r2SCAN molecular dynamics predicts that the N primary knock-on atom (PKA) in Si2N2O (single 17.2 eV recoil event, 200-atom sinoite supercell with a > b > c at 0 K, struck atom 3-fold coordinated by Si, momentum along [-0.17 1 -0.64], at 54° to the direction of a bonded atom, initial line of flight passing 1.4 Å from the Si atom 1.0 Å ahead) has a PKA displacement at t = 2.92 fs of 0.44 Å, a PKA displacement at t = 3.66 fs of 0.54 Å, a PKA displacement at t = 5.18 fs of 0.73 Å, a PKA displacement at t = 7.68 fs of 1.02 Å, a PKA displacement at t = 11.63 fs of 1.38 Å and a PKA displacement at t = 18.15 fs of 1.79 Å.